vacancy on the Hf sublattice at the Si-terminated (110) surface of FeB-type HfSi, lowest-energy surface reconstruction found within the (1×1) cell; GGA-PBEsol (remark: the same calculation in r2SCAN missed its lab check on pure metals' adatoms; a lower path may exist); migration barrier (along [001]) 3.93 eV; activation energy of diffusion, formation plus migration (along [001], stoichiometric crystal at 300 °C) 4.48 eV; migration barrier (across [001]) 3.98 eV; activation energy of diffusion, formation plus migration (across [001], stoichiometric crystal at 300 °C) 4.53 eV
TiAlN2 (space group I41/amd), Sn migration by the interstitial mechanism, an ordered alloy; optB86b-vdW on r2SCAN geometries (remark: not checked against measurements; a lower, disordered structure isn't counted); migration barrier (in all three dimensions) 1.63 eV; solution energy at the highest saddle (against bulk Sn) 15.63 eV; energy of the true interstitial above the lowest form, where it takes a host atom's site 0.91 eV; migration barrier as a true interstitial, never resting on a host atom's site 1.04 eV
tungsten carbide (WC) (space group P$\bar{6}$m2), Ru interstitial migration; optB86b-vdW on r2SCAN geometries (remark: not checked against measurements); migration barrier (within the (001) plane) 0.74 eV; upper bound on the migration barrier (in all three dimensions) 3.48 eV; solution energy at the highest saddle (against bulk Ru) 11.55 eV
fcc Ir (space group Fm-3m), Mn migration by the vacancy mechanism, path: the lowest for long-range travel, on Ir's site, paired with a vacancy of Ir; RPBE; migration barrier 2.31 eV
rhodium silicide (RhSi) (space group Pnma), $\mathrm{Rh_{i}}$ defect; RPBE (remark: the same calculation in r2SCAN missed its lab check on diffusion in compounds; a lower path may exist); migration barrier (along a) 1.81 eV; activation energy of diffusion, formation plus migration (along a, stoichiometric crystal at 300 °C) 4.83 eV; migration barrier (along c) 1.81 eV; activation energy of diffusion, formation plus migration (along c, stoichiometric crystal at 300 °C) 4.83 eV
hexagonal gallium nitride, Zn interstitial migration, path: the lowest for long-range travel within one plane, charge +2; HSE (remark: not checked against measurements); migration barrier 1.14 eV
Al adatom on the Al/Hf-terminated (111) surface of CrB-type HfAl, ideal bulk truncation, energetically most favorable termination; RPBE (remark: the same calculation in r2SCAN missed its lab check on pure metals' adatoms); migration barrier (along [10-1]) 0.76 eV; activation energy of diffusion, formation plus migration (along [10-1], stoichiometric crystal at 300 °C) 1.24 eV; migration barrier (across [10-1]) 1.05 eV; activation energy of diffusion, formation plus migration (across [10-1], stoichiometric crystal at 300 °C) 1.53 eV
NiSi (space group Pnma), W migration by the interstitial mechanism, axes b < a < c; r²SCAN (remark: not checked against measurements); migration barrier (along [010]) 3.10 eV; migration barrier (within the (001) plane) 3.19 eV; upper bound on the migration barrier (in all three dimensions) 3.51 eV; solution energy at the highest saddle (against bulk W) 5.77 eV; energy of the true interstitial above the lowest form, where it takes a host atom's site 2.30 eV; migration barrier as a true interstitial, never resting on a host atom's site 1.15 eV